amorphous SiO2 with 4.1 OH per nm², gain peak (mostly the bend of OH bonded to Si) in the infrared difference spectrum (after less before, reacting groups only, field normal to the surface, 20 cm-1 line width) of the step O-H* + SiMe3(NMe2) → O-SiMe2(NMe2)* + CH4, 1.5 nm² cell / r2SCAN+rVV10 (remark: such values missed their lab check in r2SCAN+rVV10; one small patch, and a learned potential made the glass; noisy force constants; the product may have lower forms) / harmonic frequency: 1069 1/cm
thermal ALD of Ni2Si on Ni-terminated δ-Ni2Si(100) (axes b < a < c) from Ni(iPr-dad)2, then SiHCl3, then H2, doses: 10 Pa for 2 s then 100 Pa for 10 s then 100 Pa for 10 s, with 5 s purges, iPr-dad: 1,4-diisopropyl-1,4-diazabutadiene / a mean-field microkinetic model on rev-vdW-DF2 (worse than guessing on published processes) (remark: this model missed its lab check; growth from the precursor alone may be false; the model has no sink for the precursor's carbon, so any that stays limits growth; some by-products' volatility is assumed; the precursor may go on decomposing, so the real window may end far lower; the film may be impure; the window has gaps) / ALD window lower temperature limit, 50–400 °C scan: 225 °C
Mo(NMe2)4 adsorbed on β-Si3N4(0001) with 6.0 F and 6.0 NH per nm², coverage 0.67 per nm², intact / ωB97M-V//r2SCAN+rVV10 (remark: not checked against measurements) / ΔE_ads (negative means binding): -0.66 eV
antiferrodistortive TiSrO3, vacant Ti site, charge -3, spin 1/2, about C1 symmetry, nucleus: Ti with 6 O at 1.85 to 2.07 Å, 3.94 Å from the atom with the most spin / DFT-HSE06 (remark: this charge is never the stable one; some of the distortion may be the host's own) / ⁴⁷Ti isotropic hyperfine coupling constant: 0.92 MHz / A_dip(⁴⁷Ti) (A∥ = A_iso + 2A_dip): -0.29 MHz / CQ(⁴⁷Ti): -7.92 MHz / asymmetry parameter η: 0.32 / local spin population from Voronoi analysis: -0.005 electrons / d-orbital spin population in the atom's PAW sphere: -0.006 electrons
Cr(CO)6 adsorbed on hydroxylated α-Al2O3(0001), with 15.3 bridging OH per nm², coverage 0.73 per nm², intact / r2SCAN+rVV10 / net Bader charge of the adsorbate: -0.01 e / adsorbate-induced shift of the vacuum level: -0.11 eV
Cu2Sc (space group I4/mmm, #139), r2SCAN structure / LAK / areal ballistic conductance for transport normal to the (001) plane: 0.451 ×10¹⁵ S/m² / areal ballistic conductance for transport normal to the (100) plane: 0.518 ×10¹⁵ S/m² / areal ballistic conductance for transport normal to the (110) plane: 0.561 ×10¹⁵ S/m² / areal ballistic conductance for transport normal to the (101) plane: 0.523 ×10¹⁵ S/m² / areal ballistic conductance for transport normal to the (111) plane: 0.554 ×10¹⁵ S/m²
amorphous InGaZnO_x (In/Ga/Zn molar ratio 4/1/1), In atom (bonded to 5 O at 2.04 to 2.31 Å), defect-free, quenched sample 2 / LAK on r2SCAN geometries (remark: such values missed their lab check, which had only other elements; a learned potential made the glass) / ¹¹⁵In quadrupolar coupling constant C_Q: -170 MHz
gas-phase ion-pair formation e⁻ + InMe3(C2H4) → InMe3⁻ + C2H4⁺ + e⁻ / r2SCAN-D4//ωB97X-D3(BJ) (remark: not checked against measurements) / thermodynamic energy threshold E_thr at 0 K: 10.12 eV
gaseous MoCl3Br2, name: dibromotrichloromolybdenum / ωB97M-V//ωB97X-D3(BJ) (remark: not checked against measurements; a ground state's spin is unsure) / adiabatic ionization potential: 9.29 eV
removal of one neutral SiH3O fragment from the free ZnCl(OSiH3)⁻ ion to leave ZnCl⁻ / ωB97M-V//ωB97X-D3(BJ) (remark: not checked against measurements) / dissociation energy at 0 K: 3.22 eV
amorphous In2O3, O atom (bonded to 4 In; 3.16 Å from the defect) at interstitial H (charge +1; as a hydroxyl; nearest metals In at 2.5 Å, In at 2.6 Å, In at 2.7 Å, In at 2.7 Å and In at 2.7 Å) / DFT-r2SCAN (remark: such values missed their lab check; a learned potential made the glass; the sign means little, as η is near 1) / C_Q (e²qQ/h) of ¹⁷O: 2.29 MHz / electric field gradient asymmetry parameter: 0.91
gas-phase dissociative electron attachment e⁻ + SbH2(OMe) → SbH2 + OCH3⁻ / CCSD(T)//ωB97X-D3(BJ) (remark: not checked against measurements) / thermodynamic energy threshold E_thr at 0 K: 1.25 eV